At the HSE06 hybrid DFT level, interstitial Ga in beta-silicon carbide (in the lowest form on its migration path) (remark: a rival form or path lies close; not checked against measurements) shows a lowest principal value of the force dipole tensor at defect charge q = +3, Fermi level at the top of the valence band (positive when it dilates the crystal) of 16.9 eV, a middle principal elastic dipole moment at charge +3, Fermi level at VBM (sign convention: positive expands the crystal) of 17.9 eV and a maximum eigenvalue of the elastic dipole tensor P_ij for q = +3 and E_F = E_VBM (positive = expansive) of 18.9 eV. At the DD-r2SCAN level, a N vacancy complexed with Zn incorporated on the Al sublattice in aluminum nitride (in its lowest form at each charge) (remark: not checked against measurements) shows a lowest principal value of the force dipole tensor at defect charge q = +2, Fermi level at the top of the valence band (positive when it dilates the crystal) of 7.1 eV, a middle principal elastic dipole moment at charge +2, Fermi level at VBM (sign convention: positive expands the crystal) of 9.5 eV and a maximum eigenvalue of the elastic dipole tensor P_ij for q = +2 and E_F = E_VBM (positive = expansive) of 22.9 eV. At the r2SCAN meta-GGA level, interstitial H complexed with Si incorporated on the Hf sublattice in m-hafnium oxide (in its lowest form at each charge) (remark: not checked against measurements) shows a lowest principal value of the force dipole tensor at defect charge q = +1, Fermi level at the top of the valence band (positive when it dilates the crystal) of -3.5 eV, a middle principal elastic dipole moment at charge +1, Fermi level at VBM (sign convention: positive expands the crystal) of 6.3 eV and a maximum eigenvalue of the elastic dipole tensor P_ij for q = +1 and E_F = E_VBM (positive = expansive) of 12.3 eV. According to DD-r2SCAN, interstitial Ir in silicon (in its lowest form at each charge) has a P_min (q = 0), lowest principal value of the elastic dipole tensor P_ij (P > 0 for expansion) of 4.9 eV, a middle principal value of the elastic dipole tensor P_ij at q = 0 (positive = expands the crystal) of 6.3 eV and a highest principal component of the elastic dipole tensor, P_max (charge state 0, positive for expansion of the host) of 10.7 eV.